DFT results

With r²SCAN with spin-orbit coupling, we obtain for SnMg₃O (#221) an E_inv (r2SCAN, negative for inverted bands) of -0.78 eV.